DFT results

Task: estimate the SCAN+rVV10 result for Sb₂S₂Se [R-3m, rhombohedral].
Answer: average electron effective mass 0.19 m_e

Task: estimate the r²SCAN+D3(BJ)-ATM result for K₂TaNbO₆ [Cm, monoclinic].
Answer: average electron effective mass 0.62 m_e

Q: What does DFT-r2SCAN give for Cs₅CoSeO₂ [P4/mmm, tetragonal]?
A: The average electron effective mass is 0.62 m_e.

Task: estimate the DFT-HSE06 result for LuAlH6 [R-3m] (at 4 GPa).
Answer: average electron effective mass 0.28 m_e

Task: estimate the GAM result for MgBi₂O₄ [C2/m, monoclinic] (at 1.5 GPa).
Answer: average electron effective mass 0.69 m_e

Q: What does DFT-PBEsol give for CsK5P2 [P3m1] (on the lattice of RbK5P2) (remark: doubtful: the gap is so narrow that the bands may be inverted)?
A: The average electron effective mass is 0.15 m_e.

Q: What does MS2 give for SiGe [I-4, tetragonal] (on the lattice of SiSn) (remark: doubtful: the gap is so narrow that the bands may be inverted)?
A: The average electron effective mass is 0.02 m_e.

Task: estimate the DFT-PBEsol result for NaAu₃HfTe₄ [P-43m, cubic].
Answer: average electron effective mass 0.12 m_e

Q: What does DFT-r2SCAN give for AsNO [I212121]?
A: The average electron effective mass is 0.49 m_e.

Q: What does optPBE-vdW give for La2In2SeS5 [Cm]?
A: The average electron effective mass is 0.20 m_e.

Task: estimate the DFT-HSE06 result for Li₂CaPbCl₆ [R3, rhombohedral].
Answer: average electron effective mass 1.06 m_e

Task: estimate the rVV10 result for C₂H₆Zn [P2₁/c, monoclinic].
Answer: average electron effective mass 1.09 m_e

Task: estimate the DFT-r2SCAN result for K₄InBrCl₄ [Cm, monoclinic] (-2.4% biaxial strain in the (001) plane) (remark: doubtful).
Answer: average electron effective mass 0.62 m_e

Task: estimate the HSE06+D3 result for H₅NCl₂ [Imm2, orthorhombic] (+1.8% shear strain between [010] and [001]).
Answer: average electron effective mass 0.46 m_e

Q: What does r²SCAN+rVV10 give for cytosine monohydrate (C₄H₇N₃O₂) (remark: doubtful)?
A: The average electron effective mass is 7.45 m_e.

Q: What does DFT-PBEsol give for KCdCO3H [P-6m2]?
A: The average electron effective mass is 0.34 m_e.